crystal; system; method; remark; Fermi level above the monoclinic HfO2 VBM at which charge states +2 and 0 have equal formation energy [eV]
regular Si atom (as a self-trapping site) near the interface of monoclinic HfO2(001) on amorphous SiO2; 4-coordinated site (all O) in amorphous SiO2, 0.6 Å away from interface 1; TASK; "one site in one model; the carrier is trapped on other atoms nearby; the same calculation in HSE06 missed its lab check"; 0.37